Calculated properties

formula & space group & system & functional & remark & result \\
\hline
monoclinic HfO2 & P21/c & C on O's site next to Mg on Hf's site, charge -1, spin 1/2, on the O site with 3 Hf at a mean 2.08 Å, about C1 symmetry, nucleus: O with 4 Hf at 2.15 to 2.22 Å, 2.65 Å from the atom with the most spin & DD-PBE0 on HSE06 geometries & this charge is never the stable one & isotropic ¹⁷O hyperfine constant A_iso -15.7 MHz; uniaxial hyperfine constant b of the oxygen-17 nucleus (A∥ = a + 2b) -5.19 MHz; Voronoi spin population of the atom 0.033 electrons \\
α-aluminum oxide & - & complex of an yttrium-on-aluminum substitution and a nitrogen-on-oxygen substitution, charge 0, spin 1/2, about C1 symmetry, nucleus: O with 4 Al at 1.86 to 1.98 Å, 2.63 Å from the atom with the most spin & r²SCAN on HSE06 geometries & in a test radical the isotropic part was over 25% off the all-electron value & isotropic ¹⁷O hyperfine constant A_iso -14.4 MHz; uniaxial hyperfine constant b of the oxygen-17 nucleus (A∥ = a + 2b) -6.03 MHz \\
ordered Hf0.5Zr0.5O2 & Pc & complex of a native oxygen interstitial and a tantalum-on-hafnium substitution, polar orthorhombic phase, Hf and Zr in alternate (001) planes, charge -2, spin 1/2, about C1 symmetry, nucleus: O with 1 Ta at 2.12 Å, 2 Zr at 2.17 to 2.21 Å and 1 Hf at 2.27 Å, 2.12 Å from the atom with the most spin & DD-PBE0 on HSE06 geometries & - & isotropic ¹⁷O hyperfine constant A_iso 0.43 MHz; uniaxial hyperfine constant b of the oxygen-17 nucleus (A∥ = a + 2b) -3.38 MHz; quadrupolar coupling constant χ of oxygen-17 1.44 MHz; Voronoi spin population of the atom 0.034 electrons \\
monoclinic zirconium dioxide & P21/c & palladium-on-zirconium substitution, charge +1, spin 1/2, about C1 symmetry, nucleus: O with 3 Zr at 2.05 to 2.21 Å, 2.76 Å from the atom with the most spin & DD-PBE0 on HSE06 geometries & a lower, rearranged state exists & isotropic ¹⁷O hyperfine constant A_iso -8.27 MHz; uniaxial hyperfine constant b of the oxygen-17 nucleus (A∥ = a + 2b) -8.55 MHz; Voronoi spin population of the atom 0.049 electrons \\